Simulation summary

LaPb2TaO6 (Amm2) was studied in SevenNet-l3i5 (machine-learned potential), where its lowest optical phonon at the zone centre (negative if imaginary) equals 10.40 cm⁻¹. MgZnO2 (P3m1) was studied in PBE+D3(BJ), where its lowest optical phonon at the zone centre (negative if imaginary) equals 128.9 cm⁻¹. SiGe (P21/m) ((001) plane strained biaxially by +1.2%) was studied in GFN1-xTB (tight binding), where its lowest optical phonon at the zone centre (negative if imaginary) equals 69.89 cm⁻¹. VNiSi (F-43m) (fixed TaNiSi cell) was studied in DFT (r2SCAN), where its lowest optical phonon at the zone centre (negative if imaginary) equals 213.6 cm⁻¹. Within PET-OMat-S (machine-learned potential), W3MoGeSi7 (Amm2) is found to have a lowest optical phonon at the zone centre (negative if imaginary) of 128.2 cm⁻¹. Within DFT (r2SCAN), orthorhombic MgSiN2 (uniaxially strained by +2.4% along [010]) is found to have a lowest optical phonon at the zone centre (negative if imaginary) of 224.5 cm⁻¹. Within PET-OMAD-S (machine-learned potential), K2CuAs (Cmcm) ((001) plane strained biaxially by -1.5%) is found to have a lowest optical phonon at the zone centre (negative if imaginary) of 50.99 cm⁻¹. Within MACE-MPA-0 (machine-learned potential), ScMg2TaO6 (Fm-3m) is found to have a lowest optical phonon at the zone centre (negative if imaginary) of -286.6 cm⁻¹.